amorphous InGaZnO4 quenched at 270 K/ps, metal with a share of the trapped electrons at interstitial H (charge -1; with two electrons trapped on metals) by LAK on r²SCAN geometries (remark: such values missed their lab check, which had only other elements; a learned potential made the glass; some sites may ionize in a larger cell; some sites aren't minima in HSE06; some sites include a lasting rearrangement of the glass; most sites are probably less stable than at charge +1) -> mean absolute nuclear quadrupole coupling constant C_Q of indium-115 across 35 sites where that atom is indium 309 MHz, magnitude of the ¹¹⁵In NQCC C_Q, lowest of 35 In-occupied sites 105 MHz, largest absolute ¹¹⁵In quadrupole coupling constant C_Q among 35 sites where the atom is In 545 MHz, spread (1 s.d.) in the absolute value of the nuclear quadrupole coupling constant C_Q of ¹¹⁵In among 35 sites where the atom is indium 86 MHz, average absolute ¹¹⁵In quadrupole coupling constant C_Q for the 15 sites where In is bonded to 3 O 348 MHz, average absolute ¹¹⁵In quadrupole coupling constant C_Q for the 15 sites where In is bonded to 4 O 284 MHz